First-principles data

Calculations on orthorhombic Ga$_2$AlAs$_2$Sb (No. 44) with GGA-PBEsol (remark: without LO-TO splitting) yield a highest-frequency Γ mode without LO–TO splitting of 354 cm-1.